DFT results

[r2SCAN] ScZr2Cu in Immm: width of the hyperbolic region = 0.00 eV, interband ε2 averaged over 800–2500 nm = 38
[r2SCAN] LaNi4Cu8 in I4/mmm: width of the hyperbolic region = 0.00 eV, interband ε2 averaged over 800–2500 nm = 45